Simulation summary

crystal; space group; system; theory; remark; result
HfSnSe4; P-1, no. 2; -; r²SCAN+D3(BJ); -; "mean density of states in a window of roughly ±0.4 eV centred on EF 0.216 states/eV per atom; maximum phonon frequency at Γ (simulation cell) 236.6 cm⁻¹"
CuAu2AgIn; P3m1, no. 156; -; r2SCAN meta-GGA; -; computed band gap Eg 0.00 eV
CaZnOTe; P63mc; on the lattice of SrZnOTe; evGW0@r²SCAN; -; computed direct gap Eg,dir 2.912 eV
CsRbKSb; F-43m, no. 216; -; r2SCAN meta-GGA; -; me* 0.17 m0
CsNaS; P-6m2, no. 187; -; HSE06 hybrid DFT; -; computed band gap Eg 2.86 eV
MgTlInCl4; Cm, no. 8; -; DD-r²SCANH; -; computed band gap Eg 4.48 eV
KHf2N3; P-3m1, no. 164; -; PET-OMAD-S (machine-learned potential); -; E_form -1.54 eV per atom
Mo6B3C; Amm2, no. 38; -; DFT (PBEsol); without LO-TO splitting; highest-frequency Γ mode without LO–TO splitting 587 cm⁻¹
InGa2PBi2; I-4m2, no. 119; -; optB88-vdW; -; mean atomic volume 31.2 Å3/atom
Li3TeH; Pm-3m; -; DFT-LDA; -; static dielectric constant 16.5
ScTlSnBr6; P312; +1.5% uniaxial strain along [1-100]; r2SCAN meta-GGA; -; computed direct gap Eg,dir 2.826 eV
Ti2W2C3; C2/m, no. 12; -; r2SCAN meta-GGA; -; minimum optical phonon frequency ω_min at the Γ point (imaginary modes negative) 135.4 cm⁻¹